Computed values

When monoclinic Zr3Pt2Ga4 [C2/m] is calculated with r2SCAN, the ratio of absorption cross-section to particle volume for a small sphere suspended in water at wavelengths of 400 to 700 nm is 12 μm²/μm³ and the ratio of absorption cross-section to particle volume for a small sphere suspended in water at wavelengths of 700 to 1350 nm is 3.9 μm²/μm³.

We ran r2SCAN shifted to the HSE06 gap on CuHgPO4 [C2/m] and found that its n(589 nm) at 53° from the a axis is 1.82, its real part of the refractive index at 589 nm with the electric field 3° off the b axis is 2.01 and its principal refractive index at 589 nm (axis inclined 28° to c) is 2.08.

When hexagonal AgMnS2 [P6_3/mmc] is calculated with r2SCAN, the plasma energy ħω_p is 2.07 eV, the rms band velocity at the Fermi level is 2.51 ×10⁵ m/s, the resistivity–mean free path product (ρλ) is 35.9 ×10⁻¹⁶ Ω m², the lowest plasma frequency ωp is 0.10 eV, the max. plasma freq. is 2.53 eV and the ρ0λ along the best axis is 23.9 ×10⁻¹⁶ Ω m².

We ran r2SCAN+rVV10 on tetragonal Rb2NpS4 [I4/mmm] and found that its mean Bader charge on rubidium atoms is 0.84 e, its mean Bader charge on neptunium atoms is 1.98 e and its mean Bader charge on sulfur atoms is -0.91 e.

We ran r2SCAN+rVV10 on C10H14CuN2O6Se [P-1] and found that its cell volume per atom is 9.3 Å³ per atom.

We ran r2SCAN on tetragonal CaScRh [P4/nmm] and found that its bulk modulus K is 57 GPa.

When orthorhombic La2IrPt [Amm2] is calculated with r2SCAN, the product of resistivity and electron mean free path along the least favourable axis is 19.0 ×10⁻¹⁶ Ω m².

We ran r2SCAN on La3Au8Al3 [C2/m] and found that its interband ε2 at 0.5 eV is 86, its interband ε2 at 0.75 eV is 57, its interband ε2 at 1 eV is 43, its interband ε2 at 1.25 eV is 31, its interband ε2 at 1.5 eV is 21 and its interband ε2 at 2 eV is 15.

When Np2N3 [Ia-3] is calculated with r2SCAN, the average Bader volume of Np is 17.4 Å3 and the average Bader volume of N is 13.9 Å3.

When trigonal Sr2ZnCoO2S2 [P3m1] is calculated with r2SCAN, the net magnetization is 0.00 μ_B/atom.

When tetragonal PaAsTe [I4/mmm] is calculated with HSE06, the theoretical VBM–CBM gap is 0.00 eV.

We ran r2SCAN on CsRbGa2As2O7 [Imm2] and found that its cell volume per atom is 19.3 Å³ per atom.